{"formula": "C11b-WSi2(110)/O (2.8 nm⁻²)/C11b-WSi2(110) stack", "case": "listed from the bottom up, close-packed rows parallel", "xc": "LAK + Landauer transport", "remark": "the same calculation in r2SCAN missed its lab check on sharp joins of pure metals; an idealized interface; sensitive to the cell, as the crystal has few channels; a lower structure may exist", "RA product [fΩ m²]": 14.0, "average electron reflection coefficient [%]": 64.3, "Landauer conductance per unit area [×10¹⁵ S/m²]": 0.04609}
{"formula": "Σ39 (752)[-111] symmetric tilt grain boundary in bcc Ta", "xc": "PBEsol+SOC + Landauer transport", "remark": "the same calculation in r2SCAN missed its lab check", "RA product [fΩ m²]": 0.710, "average electron reflection coefficient [%]": 55.5, "Landauer conductance per unit area [×10¹⁵ S/m²]": 0.7824}
{"formula": "asymmetric 48.2° grain boundary (5 -7 1)/(-1 -1 1) (Σ15) in fluorite PtAl2", "xc": "PBEsol+SOC + Landauer transport", "remark": "the same calculation in r2SCAN missed its lab check on pure metals' clean boundaries; a form of nearly equal energy has another resistance", "RA product [fΩ m²]": 1.10, "mean electron reflectance with the (5 -7 1) grain as the incident side [%]": 48.3, "mean electron reflectance with the (-1 -1 1) grain as the incident side [%]": 50.1, "Landauer conductance per unit area [×10¹⁵ S/m²]": 0.4461}
{"formula": "Σ3 [1-10] (55-7)/(-1-13) asymmetric tilt boundary in fcc rhodium", "xc": "LAK + Landauer transport", "remark": "the same calculation in r2SCAN missed its lab check", "RA product [fΩ m²]": 0.339, "mean electron reflectance with the (55-7) grain as the incident side [%]": 42.6, "mean electron reflectance with the (-1-13) grain as the incident side [%]": 45.5, "Landauer conductance per unit area [×10¹⁵ S/m²]": 1.299}
{"formula": "Σ3 (110) twist grain boundary in fcc Cu", "xc": "LAK + Landauer transport", "remark": "the same calculation in r2SCAN missed its lab check; a lower structure may exist", "RA product [fΩ m²]": 0.121, "average electron reflection coefficient [%]": 12.4, "Landauer conductance per unit area [×10¹⁵ S/m²]": 1.026}
{"formula": "(20-25)[1-210] symmetrical tilt boundary in hexagonal close-packed ruthenium", "xc": "PBEsol + Landauer transport", "remark": "the same calculation in r2SCAN missed its lab check", "RA product [fΩ m²]": 0.455, "average electron reflection coefficient [%]": 44.2, "Landauer conductance per unit area [×10¹⁵ S/m²]": 0.9721}
{"formula": "Σ33 (441)[1-10] symmetric tilt grain boundary in CsCl-type RuAl", "xc": "r2SCAN + Landauer transport", "remark": "this method missed its lab check on pure metals' clean boundaries", "RA product [fΩ m²]": 0.811, "average electron reflection coefficient [%]": 52.6, "Landauer conductance per unit area [×10¹⁵ S/m²]": 0.6487}
{"formula": "bcc Mo(110) / fluorite PtAl2(110) junction", "case": "listed from the bottom up, matched at 14:4 surface cells, strained by up to 2.5%, each crystal's close-packed rows turned from the last one's by 14°", "xc": "PBEsol + Landauer transport", "remark": "the same calculation in r2SCAN missed its lab check on sharp joins of pure metals; an idealized interface", "RA product [fΩ m²]": 1.56, "average reflection probability R for electrons incident from the lower Mo side [%]": 67.5, "mean reflection probability, electrons incident from upper PtAl2 [%]": 56.0, "Landauer conductance per unit area [×10¹⁵ S/m²]": 0.3953}
{"formula": "Pd3Si-terminated Fe2P-type Pd2Si(0001) / 2.8 O atoms per nm² / Pd3Si2-terminated Fe2P-type Pd2Si(0001) junction", "case": "listed from the bottom up, close-packed rows parallel, the two leads aligned", "xc": "PBEsol + Landauer transport", "remark": "the same calculation in r2SCAN missed its lab check on sharp joins of pure metals; an idealized interface; a lower structure may exist", "RA product [fΩ m²]": 2.00, "average electron reflection coefficient [%]": 48.7, "Landauer conductance per unit area [×10¹⁵ S/m²]": 0.2427}
{"formula": "asymmetric 64° grain boundary (-2 1 -15)/(6 -3 5) in D022 Al3Ti", "xc": "PBEsol + Landauer transport", "remark": "the same calculation in r2SCAN missed its lab check on pure metals' clean boundaries; a form of nearly equal energy has another resistance", "RA product [fΩ m²]": 2.87, "mean electron reflectance with the (-2 1 -15) grain as the incident side [%]": 58.9, "mean electron reflectance with the (6 -3 5) grain as the incident side [%]": 60.3, "Landauer conductance per unit area [×10¹⁵ S/m²]": 0.2076}
{"formula": "Σ41 (443)[1-10] symmetric tilt grain boundary in bcc W", "xc": "PBEsol + Landauer transport", "remark": "the same calculation in r2SCAN missed its lab check", "RA product [fΩ m²]": 1.52, "average electron reflection coefficient [%]": 58.4, "Landauer conductance per unit area [×10¹⁵ S/m²]": 0.3853}
{"formula": "Σ13 (510)[001] symmetric tilt grain boundary in θ-CuAl2", "xc": "PBEsol + Landauer transport", "remark": "the same calculation in r2SCAN missed its lab check on pure metals' clean boundaries; may include another fault beside the boundary; a lower structure may exist", "RA product [fΩ m²]": 0.673, "average electron reflection coefficient [%]": 39.5, "Landauer conductance per unit area [×10¹⁵ S/m²]": 0.5859}